Calculated properties

Crystal & Case & Functional & Remark & Result \\
\hline
a free-standing (110) film of 8 cation layers cut from polar orthorhombic (Pca21) ZrO2 & polar axis c, with 3 HF taken up on each face per 37 Å² cell & r2SCAN+rVV10 & not checked against measurements & effective coordination number (ECoN) of cation layer 1, counted from the surface (average of the two surfaces) 6.5; effective coordination number (ECoN) of cation layer 2, counted from the surface (average of the two surfaces) 6.4; effective coordination number (ECoN) of cation layer 3, counted from the surface (average of the two surfaces) 6.7; effective coordination number (ECoN) of cation layer 4, counted from the surface (average of the two surfaces) 6.7 \\
free-standing ($\bar{1}$01) slab of monoclinic (P21/c) HfO$_2$ with 8 cation layers & ε$_∥$ = -3% (biaxial), no surface passivation & r2SCAN+rVV10 & not checked against measurements & effective coordination number (ECoN) of cation layer 1, counted from the surface (average of the two surfaces) 5.3; effective coordination number (ECoN) of cation layer 2, counted from the surface (average of the two surfaces) 6.9; effective coordination number (ECoN) of cation layer 3, counted from the surface (average of the two surfaces) 6.7; effective coordination number (ECoN) of cation layer 4, counted from the surface (average of the two surfaces) 6.8 \\
freestanding (011)-oriented nonpolar Pbcn Hf$_{0.5}$Zr$_{0.5}$O$_2$ thin film with a thickness of 7 cation layers & orientation given in the axes of a 4.9 × 5.7 × 5.2 Å cell, Hf planes alternating with Zr planes, both faces clean & r2SCAN+rVV10 & not checked against measurements & ECoN in cation layer 1 (numbered from the side with the higher vacuum level) 4.5; ECoN in cation layer 2 (numbered from the side with the higher vacuum level) 5.6; ECoN in cation layer 3 (numbered from the side with the higher vacuum level) 5.9; ECoN in cation layer 4 (numbered from the side with the higher vacuum level) 5.8; ECoN in cation layer 5 (numbered from the side with the higher vacuum level) 5.9; ECoN in cation layer 6 (numbered from the side with the higher vacuum level) 5.6 \\